DFT results

| crystal | space group | system | method | remark | E_form [eV per atom] | measured |
|---|---|---|---|---|---|---|
| Cs₂MnW₃O₁₂ | R3̄m | - | PBE+U | - | -2.23 | - |
| Cd₃CuO₄ | C2/m | - | MACE-MPA-0 (machine-learned potential) | - | -0.94 | - |
| VS₂ (vanadium disulfide) | P3̄m1 | - | LDA | doubtful: it includes the strain energy of another functional's geometry | -1.06 | - |
| InAu2Sb3 | Imm2 | - | PBE+D3 | doubtful: it includes the strain energy of another functional's geometry | 0.05 | - |
| In3Ga3PSb5 | Cm | - | PBE | - | -0.15 | - |
| PrBi₂O₄Cl | P4/mmm | - | MACE-MPA-0 (machine-learned potential) | - | -2.14 | - |
| CoNi3Si4 | R3 | - | BLYP | - | -0.16 | - |
| CsRb₃I₂Br₂ | I4/mmm | - | rSCAN | doubtful: it includes the strain energy of another functional's geometry | -1.91 | - |
| VWC₂ | Pmm2 | - | PBE | - | -0.14 | - |
| Ti₂S₂SeTe | P3m1 | - | PBE+D3(BJ) | - | -1.03 | - |
| HfBrCl | P4/nmm | - | PBE | - | -0.59 | - |
| HfTaSi | Pnma | - | PBE | doubtful: it includes the strain energy of another functional's geometry | -0.68 | - |
| NbTa | P4/mmm | - | PET-OMat-S (machine-learned potential) | - | 0.17 | - |
| HfPt₂Te₆ | C2/m | - | r2SCAN+D3(BJ)-ATM | doubtful: it includes the strain energy of another functional's geometry | -0.54 | - |
| Hf₃Cu₄Ga₂ | P6̄2m | - | LDA | - | -0.37 | - |
| MoP | P-6m2 | - | r²SCAN | - | -0.70 | - |
| SrHfO₃ (strontium hafnate) | P4/mbm | - | PBE | - | -3.40 | SrHfO3 (monoclinic): formation enthalpy -1783.6 kJ/mol (298 K) |
| K₂CuV₂O₇ | P4̄2₁m | - | PBE+U | - | -2.18 | - |
| LiPdGaH₆ | P3̄1c | - | PBEsol | - | -0.01 | - |
| GeSi₃O₈ | R3m | - | PBEsol | - | -2.42 | - |
| Ca₂HfCrO₆ | Pm | - | PBE+U | - | -3.14 | - |
| NbMoS₄ | - | two-dimensional (2D) nanosheet | PET-MAD-S 1.6 (machine-learned potential) | - | -1.11 | - |
| MoWP₂Br₂ | P6̄m2 | - | LDA | - | -0.27 | - |
| SnGe2O6 | C222 | - | LDA | - | -1.73 | - |
| CaPdBr₆ | R3̄ | - | RPBE | - | -1.05 | - |
| Ge₇Si | P3m1 | - | revTPSS | doubtful: it includes the strain energy of another functional's geometry | 0.01 | - |
| Cr₆ZnGeC₂ | P4/mmm | - | revPBE | doubtful: it includes the strain energy of another functional's geometry | 0.13 | - |
| Ta2MoCd | Fm-3m | - | PBEsol | - | 0.26 | - |
| Na2LiSbO4 | P-6m2 | - | PBE | - | -1.27 | - |
| CoPd₃Si₈ | Pmmm | - | PBEsol | - | -0.37 | - |
| WMoTe₄ | P6̄m2 | - | PET-MAD-S 1.6+D3(BJ) (machine-learned potential) | - | -0.20 | - |
| InHF | F-43m | - | PBE | - | -0.66 | - |